r2SCAN meta-GGA run on TlMn2F6 in Fm-3m finished: magnetization M = 1.00 μ_B/atom
DFT (PBE) run on Ce2Ni2Cd in P4/mbm finished: magnetization M = 0.00 μ_B/atom
r2SCAN meta-GGA run on Tc2MnAs in Fm-3m finished: magnetization M = 0.54 μ_B/atom
r2SCAN+rVV10 run on Zn2BeF6 in P-31m finished: magnetization M = 0.00 μ_B/atom